Computed values

FeNi(100) [P4/mmm] on GaN(110) [F-43m] | r2SCAN+rVV10 | shortest distance across the interface 1.92 angstrom | dipole potential step across the interface -0.432 eV
Au(111) [Fm-3m] on Ta3N5(001) [Cmcm] | r2SCAN+rVV10 | shortest distance across the interface 2.26 angstrom | dipole potential step across the interface 1.04 eV
HfSe3(001) [P21/m] on SiSe2(110) [Ibam] | r2SCAN+rVV10 | work of separation 0.188 J/m^2 | shortest distance across the interface 3.46 angstrom | dipole potential step across the interface 0.00670 eV
Ir(100) [Fm-3m] on CaTiO3(010) [Pnma] | r2SCAN+rVV10 | shortest distance across the interface 2.04 angstrom | dipole potential step across the interface 1.21 eV
P42/m La2Pd2O5(100) on I-42d CuInSe2(101) | r2SCAN+rVV10 | work of separation 1.18 J/m^2 | shortest distance across the interface 2.06 angstrom | dipole potential step across the interface -1.52 eV
4H-SiC covered by a-Sc0.6Ga0.4O1.5 | r²SCAN (remark: a learned potential made the glass) | gate insulator density ρ_ins 4.08 g/cm3 | insulator ε∞ 3.76
In2Se3-tet/CdI2 vdW heterojunction | HSE06 with r2SCAN's spin-orbit shift | computed energy gap of CdI2 3.12 eV | computed energy gap of In2Se3-tet 1.50 eV
Au(110) [Fm-3m]/RbAu(110) [Pm-3m] Schottky contact | r2SCAN+rVV10 with HSE06 band edges (remark: this method failed a lab check: a barrier's change between two metals on one substrate) | n-type barrier height -0.116 eV | p-type barrier height 0.296 eV